With rev-vdW-DF2, we obtain for the decomposition of chemisorbed or physisorbed Ni(CH2CHCH2)2 to surface-bound Ni(CH2CHCH2)(CH2CHCH) and H on Ni/Si-terminated NiSi(111) (remark: this method missed its lab check) an energy barrier for the surface reaction from the adsorbed initial state of 1.21 eV and a transition-state energy referenced to the vapor-phase reactant of -1.99 eV. With r²SCAN on r²SCAN+rVV10 geometries, we obtain for the reaction Si-H + HF → Si-F + H2 of one molecule with one Si-H bond in Si46N32C26H28 model of a-SiCN:H at 21 at% H (for one reaction site picked to give a low-energy transition state, where H bonded to 1 Si is displaced from Si bonded to 1 H, 1 N and 2 C, breaking a 1.49 Å bond) (remark: the same calculation in r2SCAN+rVV10 missed its lab check on reaction energies; the glass is a bond-switching model; other bonds change too; this glass's gap and easiest reactions may be those of defects) a reaction energy (relative to the gas-phase molecule and pristine glass, by-product in the gas phase, negative if exothermic) of -1.60 eV. With PBEsol + Boltzmann transport with a constant mean free path, we obtain for V5SiB2 T2 phase (relaxed using the r2SCAN functional) (remark: the same calculation in r2SCAN missed its lab check) an ordinary low-field Hall coefficient RH for B ∥ a at 295 K (negative for electrons) of 3.89 ×10⁻¹⁰ m³/C, an ordinary Hall coefficient R0 in the low-field limit (T = 295 K, H ∥ c, negative for electrons) of 4.39 ×10⁻¹⁰ m³/C and an ordinary Hall effect (OHE) coefficient averaged over orientations at 295 K (weak field, negative for electrons) of 4.06 ×10⁻¹⁰ m³/C. Calculations on interstitial H in alpha-Al2O3 [R-3c] (charge +1, no free-carrier scattering, averaged over directions) with r²SCAN + T-matrix and Boltzmann transport (remark: this method missed its lab check on dopants that give free carriers; the defect's scattering is probably a little low) yield a n_defect for a 10% reduction in κL at 300 K of 1.3e+20 cm⁻³.